PdCo₃ (I4/mmm) by DFT-r2SCAN => shear elastic modulus 81.2 GPa, Young's modulus E 214 GPa, Poisson ratio 0.32, ρ_calc 9.78 g/cm^3, inverse volume compressibility 196 GPa, universal anisotropy factor AU 1.8